rhombohedral Au2Pd3Sn2 [R-3m] by DFT-r2SCAN => first-neighbor distance r(Pd–Sn) 2.62 Å, first-neighbor distance r(Pd–Au) 2.83 Å
triclinic AgBr2F4Ir [P-1] by DFT-r2SCAN => first-neighbor distance r(Ir–F) 1.92 Å, first-neighbor distance r(Ir–Br) 2.44 Å, first-neighbor distance r(Ag–F) 2.50 Å